Simulation summary

According to DFT (PBEsol), La2AlGaO6 (space group R-3) has an alloy formation enthalpy from the R-3c parent compounds LaGaO3 and LaAlO3 of 3.872 meV/atom.